Calculated properties

We ran LAK on r2SCAN geometries on an O atom (neighbours In at 2.03 Å (which has 6 O), In at 2.04 Å (5 O), In at 2.07 Å (5 O); 2.66 Å from the defect) at interstitial H (charge -1; as H on metal; nearest metals In at 1.8 Å, In at 2.1 Å, Zn at 2.9 Å, In at 3.4 Å and In at 3.5 Å) in low-density a-InGaZnO<sub>4</sub> model with ρ = 5.53 g·cm⁻³ (remark: such values missed their lab check; a learned potential made the glass; usually not the lowest form at this charge) and found that its ¹⁷O quadrupole coupling C_Q (eQV_zz/h) is 4.71 MHz and its EFG asymmetry parameter η is 0.31.

When monoclinic P21/c HfO<sub>2</sub> with 6.25% cation-site Sc doping and 1.56% of O sites vacant for charge compensation (epitaxially strained to the (111) plane of the polar phase at +1% biaxial strain, in its own lowest-energy orientation, single Hf<sub>30</sub>Sc<sub>2</sub>O<sub>63</sub> SQS) is calculated with r2SCAN+rVV10 (remark: not checked against measurements), the ⟨ε^S⟩, static relative permittivity is 18.1, the static permittivity normal to the film at fixed strain, with its long axis at about 55° to the film's normal, its twofold axis at about 55° to the film's normal and the normal within its obtuse angle is 19.2, the mean optical dielectric constant is 4.70, the smallest principal static relative permittivity, strain-clamped is 15.8, the intermediate principal low-frequency dielectric constant at constant strain, ionic plus electronic is 18.7 and the ε<sub>max</sub>^S (static, largest principal value) is 19.7.